{"compound": "gaseous OsBr3", "system": "name: osmium tribromide", "method": "ωB97X-D3(BJ)", "shortest Os-Br distance (center to ligand) [Å]": 2.301, "longest Os-Br distance (center to ligand) [Å]": 2.346, "smallest Br-Os-Br angle [degrees]": 106, "largest Br-Os-Br angle [degrees]": 148}